First-principles data

Crystal & Space group & System & Method & Remark & Result \\
\hline
Ru_4 cluster on monolayer MoTe2 & - & most favorable adsorption geometry found, cluster unreacted with the surface & rev-vdW-DF2 & the same calculation in r2SCAN+rVV10 missed its lab check; rests on an intact structure that is metastable against reacting with the surface & per-atom energy with the bulk metal as zero 2.84 eV; E_b/n relative to isolated gas-phase atoms (positive = bound) 4.32 eV; E_2 + E_2 − E_N (adsorbed clusters, N the total number of atoms) 4.08 eV \\
As monovacancy near the interface of HfO2-capped, In-terminated InAs(001) & - & depth 5.0 Å into InAs from interface 1 (top cation-terminated InAs(001)/HfO2 interface), bonded to 4 In & TASK & one site in one model; the same calculation in HSE06 missed its lab check & thermodynamic charge transition level ε(+1/-1) referenced to the InAs valence band maximum 0.47 eV \\
Si-N bond cleavage in Si(NH2)F2-N(SiH3)2 (silicon nitride cluster model) by HO2⁻ in water, O-O bond of HO2⁻ retained & - & 1 M etchant, 3 more waters treated explicitly, associative channel & r²SCAN-D4/SMD//B3LYP-D4 & this method missed its lab check; in ωB97M-V/SMD it lies below a neighboring minimum, so is no barrier from that side & ΔG_TS4 relative to the sum of the isolated reactants (transfer of 2 H, T = 25 °C) -22.3 kJ/mol \\
Si & - & nearest-neighbor Va(Si)–Bi(Si) pair, charge +1, spin 1, about Cs symmetry, nucleus: Si with 4 Si at 2.35 to 2.36 Å, 3.82 Å from the atom with the most spin, mean of 4 alike & DD-PBE0 on HSE06 geometries & the ground state is unsure; the isotropic part lacks core polarization & isotropic hyperfine interaction with the ²⁹Si nucleus -9.35 MHz; b(²⁹Si) (A∥ = a + 2b) -1.93 MHz \\
(10-10) surface of GaN, capped with one NH2 per top-layer Ga and one H per top-layer N, after uptake of 4.1 HF per nm² & - & A = 0.99 nm² per surface cell & r²SCAN+rVV10 & - & vacuum level offset between the modified and unmodified surfaces (modified minus unmodified), referenced to the bulk-like region of the slab -0.21 eV \\
Al2SiO5/GaN(0001) stack & - & N atom (bonded to 1 Ge at 1.90 Å and 3 Ga at 1.98 to 2.00 Å; bonded to the added Ge; 1.5 Å into the GaN from the interface at the Ga face (0001) of GaN) at a Ga dangling bond (backed by three N) with Ge in place of the Ga (charge +1; spin moment 1 μB; 0.9 Å into the GaN from the interface at the Ga face (0001) of GaN) in a stack & HSE06 ΔSCF & atoms' shifts narrowly missed their lab check; one small model of the interface; the mean of any spin-split line & N 1s CLS vs. the same atom with the defect absent 0.96 eV \\
amorphous In-Ga-Zn oxide (In:Ga:Zn = 2:1:1) & - & O atom (bonded to 3 In and 1 Zn; to 2 In and 1 Zn without the defect; 3.75 Å from the defect) at an O vacancy with one H 3.1 Å away (charge -1; as H on metal; the missing O was bonded to 1 Ga and 2 Zn; the metals nearest to the vacant site are Zn at 1.6 Å, Ga at 1.6 Å, Zn at 2.2 Å, Zn at 2.6 Å and In at 3.3 Å) & HSE06 on r²SCAN geometries & such values missed their lab check; a learned potential made the glass; the structure isn't a minimum in HSE06; it may ionize in a larger cell; metals trap two of the electrons, and in HSE06 such forms are almost never as stable as charge +1 & electric quadrupole coupling constant C_Q of the O-17 nucleus -0.90 MHz \\
a-InGaZnO (In:Ga:Zn = 2:1:3) & - & Ga atom (neighbours O at 1.83, 1.93 and 1.93 Å; H at 1.59 Å; nearest metal Zn at 2.80 Å; 1.59 Å from the defect) at an O vacancy holding one H (charge -1; as H on metal; the missing O was bonded to 2 In and 1 Ga; nearest metals Ga at 2.0 Å, In at 2.4 Å, In at 2.4 Å, Zn at 3.1 Å and Ga at 3.1 Å) & LAK ΔSCF on r²SCAN geometries & not checked against measurements; a learned potential made the glass; it may ionize in a larger cell; metals trap two of the electrons, and in HSE06 such forms are almost never as stable as charge +1; includes a lasting rearrangement of the glass; without the cell's charged background, about 0.2 eV higher per unit of positive charge & Ga 2p core-level shift (CLS) from the mean Ga binding energy in the pristine film -0.24 eV \\
InP & - & nearest-neighbor H(i)–N(P) pair, charge 0, spin 1/2, about C3v symmetry, nucleus: In with 1 H at 2.32 Å and 3 P at 2.55 Å, with the most spin & DD-PBE0 on HSE06 geometries & - & ∫(ρ↑ − ρ↓) dV over the atom's Voronoi cell 0.241 electrons \\
p(2×2)-O/Pt(111) (0.25 ML, fcc hollow) & - & C atom (in C2H3O; bonded to O and C, and to O of the surface) of reacted acetic acid (split into C2H3O (on O and Pt) and OH (on Pt)), areal coverage of 0.94 per square nanometer & r²SCAN ΔSCF on r²SCAN+rVV10 geometries & other products may be lower & C 1s binding energy (referenced to the Fermi level, calibrated to one measured line) 287.00 eV \\
clean (001) face of HfO2 in the monoclinic phase & - & surface Hf atom (bonded to 4 O and 2 H, and to Si of the adsorbate; 0.8 Å below the adsorbate-free surface's top heavy atom) beside intact adsorbed trisilylamine, areal coverage of 0.95 per square nanometer & r²SCAN ΔSCF on r²SCAN+rVV10 geometries & its lab check passed, but had no case like this; the surface is metastable, as it has a lower form; its calibration, in a metal, may not carry over; at best metastable, as a reacted form is lower; a bond of the surface opens; less sure for a transition metal in a compound & Hf 4f7/2 core-level binding energy (CLBE, from the surface's pre-adsorption vacuum level, aligned to one measured peak) 21.98 eV \\
unpassivated clean AlN(10-10) surface & - & reaction N2H4(g) → NH2* + NH2* (dissociative adsorption; NH2 goes to the Al atom and NH2 to the N atom) at two bonded surface atoms (bare Al and bare N), lateral cell area of 1.23 nm² & HSE06-D3(BJ)//r²SCAN+rVV10 & r2SCAN+rVV10 missed its lab check on barriers; a lower path may exist; a spin crossing wasn't calculated; one fragment hasn't reached its own site; other bonds change too & reverse reaction barrier 1.78 eV \\
zinc-blende ZnS(110) slab bearing two intact H2S, one SH and one H for every three surface Zn atoms & - & band of the rock of CH3 bonded to Si (the highest in wavenumber of 3 such; 3 modes per cell) at the reacting site after the step S-H* + SiMe3(NMe2) → S-SiMe3* + HNMe2, A_cell = 1.2 nm² & rev-vdW-DF2 & not checked against measurements; the product may have lower forms & integrated IR absorption intensity per cell, polarised along the surface normal 76 km/mol \\
alpha-quartz GeO2 & P3121 & Al on Ge's site next to Al on Ge's site, charge -1, spin 1/2, about C1 symmetry, nucleus: Ge with 4 O at 1.71 to 1.76 Å, 3.97 Å from the atom with the most spin & DD-PBE0 on HSE06 geometries & - & C_Q(⁷³Ge) 26.5 MHz; ∫(ρ↑ − ρ↓) dV over the atom's Voronoi cell 0.000 electrons \\
gaseous SnCl2 & - & name: tin dichloride & binary-encounter-Bethe (BEB) theory on G0W0 levels//ωB97X-D3(BJ) & not checked against measurements & total ionisation cross section σ_ion for 100 eV electrons 10.5 Å²; total ionisation cross section σ_ion for 200 eV electrons 7.79 Å²; total ionisation cross section σ_ion for 500 eV electrons 4.33 Å²; total ionisation cross section σ_ion for 1000 eV electrons 2.57 Å² \\
near-interfacial V_Si center in a Si2N2O-on-Si(001) stack & - & 3.5 Å deep in Si, measured from interface 1 & r2SCAN meta-GGA & one site in one model; one charge is only metastable; the same calculation in HSE06 missed its lab check & (-2/-3) charge transition level above the Si VBM 1.14 eV \\
substitutional magnesium on an zirconium site in a-Cu50Zr50 & - & averaged over sites & RPBE on r²SCAN geometries & not checked against measurements; a learned potential made the glass; only 1 site gave a value & E_f of the substitutional defect relative to bulk Mg and bulk Zr 0.11 eV \\
hydroxylated α-cristobalite SiO2(101) (single silanols, 4.9 OH/nm²) & - & band of the antisymmetric Si-O stretch of O bonded to two Si (one mode per cell) at the reacting site before the step O-SiMe3* + AlMe2(OiPr) → O-AlMe(OiPr)* + SiMe4 (earlier: SiMe3(NMe2) binds at O-H and loses NMe2 as HNMe2), A_cell = 1.6 nm² & DFT (PBEsol) & such values missed their lab check in r2SCAN+rVV10 & harmonic vibrational wavenumber ν̃ 1056 cm-1 \\
O interstitial in amorphous In-Ga-O (In:Ga = 1:1) & - & where the defect of charge 0 is a peroxide species, first O coordinated to Ga at 1.91 Å and In at 2.38 Å, second to In at 2.12 and 2.13 Å, E_F at the bottom of the conduction band, with respect to 1/2 O2 & HISS & a learned potential made the glass; not checked against measurements, and a related check on crystals missed; one site in one model & defect formation energy, q = 0 0.93 eV; defect formation energy, q = -2 -1.21 eV \\
parallel bilayer of Sb2Te3 in AbCaB CaBcA stacking & - & bottom-up stacking notation, uppercase anions & optB86b-vdW & not checked against measurements & calculated band gap 0.42 eV \\
Ga2O3 (amorphous) & - & Ga atom (bonded to 5 O at 1.85 to 2.06 Å), quenched sample no. 6, free of defects & r2SCAN meta-GGA & such values missed their lab check; a learned potential made the glass & C_Q(⁷¹Ga) -11.1 MHz; EFG tensor asymmetry 0.32 \\
GaP & - & nearest-neighbor Va(Ga)–Te(P) pair, charge -2, atom: P with 3 Ga at 2.31 to 2.32 Å, 2.2 Å from the defect & HSE06 ΔSCF on r²SCAN geometries & such values missed their lab check, which had only other elements; one k-point can split like atoms by about 0.3 eV & P 2p core-electron binding energy shift (ΔCEBE) relative to the pristine lattice -1.40 eV \\
single Ta atom on unsupported pristine trigonal-prismatic (1H) monolayer MoS2 at 2% equibiaxial tensile strain & - & - & rev-vdW-DF2 on r²SCAN+rVV10 geometries & not checked against measurements; a trap on the path costs more to leave & through-plane migration barrier across the sheet from the landing site 0.64 eV \\
p(2×2)-O/Ir(111) (0.25 ML, fcc hollow) & - & N atom (bonded to H, and to 3 Ir of the surface) of intact adsorbed NH, areal coverage of 0.98 per square nanometer & r²SCAN ΔSCF on r²SCAN+rVV10 geometries & not checked against measurements & work-function-corrected N 1s binding energy shift vs. N with 3 bonded H neighbours in NH3 vapour (Φ of the adsorbate-free surface added) -1.79 eV; nitrogen 1s chemical shift (initial-state part, relative to nitrogen bonded to 3 H in NH3 vapour, after adding the work function of the surface without adsorbates) 3.72 eV; final-state (FS) term of the N 1s CLS (ref. N bound to 3 H in NH3 gas, adsorbate-free surface WF added) -5.51 eV \\